When Co₃Rh (space group P6̄m2, hexagonal) (+3.6% [0001] uniaxial strain) is calculated with PET-OMat-S (machine-learned potential), the energy relative to the unstrained cell is 14.39 meV/atom and the uniaxial stress, positive in tension is 10.70 GPa.
We ran SevenNet-0 (machine-learned potential) on CrCl2 (space group Pnn2) (-2.4% biaxial strain in the (001) plane) and found that its energy relative to the unstrained cell is 3.234 meV/atom and its mean in-plane stress, positive in tension is -0.824 GPa.
We ran PET-MAD-S 1.6 (machine-learned potential) on InGaN₂ (space group R3̄m, rhombohedral) (-3.6% equibiaxial strain in (0001)) and found that its energy relative to the unstrained cell is 48.34 meV/atom and its mean in-plane stress, positive in tension is -20.88 GPa.
We ran Stillinger-Weber (force field) on Cd4HgS5 (space group P3m1) (+1.6% uniaxial strain along [0001], other dimensions held) and found that its energy relative to the unstrained cell is 2.351 meV/atom and its uniaxial stress, positive in tension is 1.876 GPa.